First-principles data

Q: What does hybrid DFT (HSE06) give for a neutral molybdenum-on-tantalum antisite defect in Mo4 Nb1 P6 Ta1 [P-6m2] (48-atom host supercell, chemical potentials taken from the elemental phases) (remark: doubtful: it includes the strain energy of another functional's geometry)?
A: The defect formation enthalpy ΔHf is 0.6 eV.

Q: What does mBEEF give for Ag1 Au1 Ba1 Mg2 [I4mm] (remark: doubtful: it includes the strain energy of another functional's geometry)?
A: The formation energy is -0.5 eV per atom.

Task: estimate the vdW-DF3-opt2 result for Ca1 O8 Sr2 V2 [Cm] (remark: doubtful).
Answer: hole effective mass mh* harmonically averaged over directions 2.535 mₑ

Task: estimate the DFT-PBEsol result for a (110) film of Al2 Nb1 Rh1 (film thickness ~8 Å, plane indexed on the ordered lattice, Co replacing the outermost Al atoms).
Answer: electron work function 4.5 eV